Simulation summary

Q: What does r²SCAN give for tetragonal Zn₂Au₄Ni [I4/mmm]?
A: The modulus of rigidity is 45.2 GPa, the tensile modulus is 122 GPa, the Poisson coefficient is 0.35, the density ρ is 14.1 g/cm³, the bulk modulus under hydrostatic loading is 136 GPa and the universal anisotropy is 0.52.

Q: What does r²SCAN give for trigonal GaEuTeO₆ [P312]?
A: The effective mass of electrons in the (001) plane is 11 m_e and the electron effective mass along c is 8.8 m_e.

Q: What does r2SCAN+U give for tetragonal CoYSrO₄ [I4mm]?
A: The nearest-neighbour Co–O distance is 1.87 Å, the nearest-neighbour Y–O distance is 2.27 Å and the nearest-neighbour Sr–O distance is 2.36 Å.

Task: estimate the r2SCAN+rVV10 result for monoclinic C₄H₇N₅O₂ [P2₁/c].
Answer: effective mass mn* for electrons 17° away from [101] 1.3 m_e, me* along b 13 m_e and effective mass mn* for electrons 19° away from [10−1] 15 m_e

Task: estimate the r²SCAN result for Ti4Mn3Ru [P4/mmm].
Answer: wavelength of the dip in reflectivity 530 nm and reflectance at the dip minimum 49 %

Q: What does r²SCAN give for monoclinic MoTi₈Si₂ [C2/m]?
A: The imaginary dielectric function ε2 (interband only) at 0.5 eV is 84, the imaginary dielectric function ε2 (interband only) at 0.75 eV is 53, the imaginary dielectric function ε2 (interband only) at 1 eV is 41, the imaginary dielectric function ε2 (interband only) at 1.25 eV is 35, the imaginary dielectric function ε2 (interband only) at 1.5 eV is 30 and the imaginary dielectric function ε2 (interband only) at 2 eV is 22.

Q: What does r2SCAN shifted to the HSE06 gap give for Ge2TeSe [R-3m]?
A: The n(E ⊥ c) at 589 nm is 4.23 and the refractive index along the c axis at 589 nm is 4.27.

Task: estimate the r2SCAN+rVV10 result for C15H12N2O4S [P-1].
Answer: mean Bader effective charge QB of C 0.37 e, mean Bader effective charge QB of H 0.12 e, mean Bader effective charge QB of O -1.15 e, mean Bader effective charge QB of N -1.31 e and mean Bader effective charge QB of S 0.25 e

Task: estimate the r2SCAN+rVV10 result for monoclinic Rh₂Sr₃Sb₄ [C2/m].
Answer: reflectance at 450 nm 40 %, reflectance at 550 nm 46 %, reflectance at 633 nm 48 % and reflectance at 650 nm 48 %

Q: What does r²SCAN give for TiPd9Bi2 [P4/mmm]?
A: The modulus of rigidity is 41.3 GPa, the tensile modulus is 114 GPa, the Poisson coefficient is 0.37, the density ρ is 12 g/cm³, the bulk modulus under hydrostatic loading is 151 GPa and the universal anisotropy is 0.23.

Task: estimate the r²SCAN result for Ca2Pt6Sb [C2/m].
Answer: Pt 5d orbital occupancy per atom 9.1, EF-referenced center of mass of the occupied Pt 5d partial DOS -3.21 eV, Sb 5s orbital occupancy per atom 1.6, EF-referenced center of mass of the occupied Sb 5s partial DOS -10.87 eV, Sb 5p orbital occupancy per atom 3.4 and EF-referenced center of mass of the occupied Sb 5p partial DOS -4.99 eV

Task: estimate the r²SCAN result for hexagonal Co₃ScGe₂ [P6/mmm].
Answer: nearest-neighbour Co–Ge distance 2.35 Å and nearest-neighbour Sc–Ge distance 2.93 Å

Task: estimate the r2SCAN+rVV10 result for tetragonal UFr₄S₅ [I4].
Answer: energy above hull (E_hull) 0.0 meV atom⁻¹, density ρ 5.75 g/cm³ and spin-orbit-corrected formation energy per atom -1.422 eV atom⁻¹

Task: estimate the r²SCAN result for tetragonal Pt₃Rh₂ [I4/mmm].
Answer: total DOS at the Fermi energy calculated with SOC 1.38 per eV per atom and binding energy per atom relative to free atoms (SOC included) 5.22 eV atom⁻¹

Q: What does r²SCAN give for tetragonal Pd₆VSb [P4/mmm]?
A: The absolute value of the nuclear quadrupole coupling constant of antimony is 16.7 MHz and the highest zero-field quadrupole resonance frequency of the Sb nuclei is 5.02 MHz.

Task: estimate the r2SCAN+rVV10 result for stannite-type ZnCu₂SiTe₄.
Answer: average Bader volume of Cu 16.6 Å3, average Bader volume of Zn 17.1 Å3, average Bader volume of Si 17.3 Å3 and average Bader volume of Te 35.5 Å3